At the r2SCAN+U+rVV10 level, Sr2CoO2I2 [I4/mmm, no. 139] (temperature: 300) (remark: without scattering by spins) shows a phonon thermal conductivity at room temperature in the direction of best heat conduction, from r2SCAN+U with van der Waals interactions of 3.9 W/(m·K), a r2SCAN+U BTE mean phonon thermal conductivity at room temperature neglecting phonon-isotope scattering of 2.82 W/(m·K), a BTE-calculated LTC along the a axis at room temperature using r2SCAN+U of 3.89 W/(m·K), a lattice thermal conductivity along the b axis at room temperature (BTE, r2SCAN+U) of 3.89 W/(m·K) and a phonon thermal conductivity in the c direction at room temperature from the BTE with r2SCAN+U force constants of 0.66 W/(m·K).